Q: What does DFT (PBEsol) give for Ta4NiCo (I422, No. 97)?
A: The lowest zone-center optical phonon frequency (negative if imaginary) is 72.33 cm⁻¹.

Task: estimate the DFT (r2SCAN) result for BaGeO3 (R-3, No. 148) (+0.5% biaxial strain in the (11-20) plane).
Answer: lowest zone-center optical phonon frequency (negative if imaginary) 91.46 cm⁻¹, average high-frequency dielectric constant 3.845 and directionally averaged long-wavelength refractive index 1.961
In experiments on unstrained BaGeO3 (hexagonal), the refractive index is 1.726 (at 589 nm, greatest principal value).